Computed values

| compound | symmetry | functional | volume per atom [Å³/atom] |
|---|---|---|---|
| Cs$_{2}$KCuO$_{2}$ | P4$_{2}$/mnm | r2SCAN | 26 |